First-principles data

* near-interfacial O vacancy in the Al₂O₃/GaAs(001) heterostructure (Ga-terminated substrate), 0.1 Å into the amorphous Al2O3 from interface 1, the upper cation-terminated (001) face of GaAs against Al2O3: HSE06 (remark: one site in one model; one charge is only metastable; the glass itself may hold the carrier; includes a wider rearrangement of the stack; a lower structure may be missing; this method missed its lab check) Et − Ev (+2/+1), GaAs 1.61 eV